The reaction Si-C + HCl → Si-Cl + H-C of one molecule with one Si-C bond in amorphous SiOCN with 11% H (modelled as Si40O40N18C10H14) (at one 1.98 Å bond picked for a low product, with the attacked Si bonded to 2 O, 1 N and 1 C, and the leaving C to 2 H and 2 Si at angles of 97°, 109° and 140° to the bond, with the molecule beside it, before it reacts) was studied in r2SCAN+rVV10 (remark: the glass is a bond-switching model), where its Bader charge of the attacked Si equals 3.04 e, its Bader charge of the leaving C equals -1.33 e, its Bader charge of the molecule's Cl equals -0.36 e and its Bader charge of the transferred H equals 0.36 e.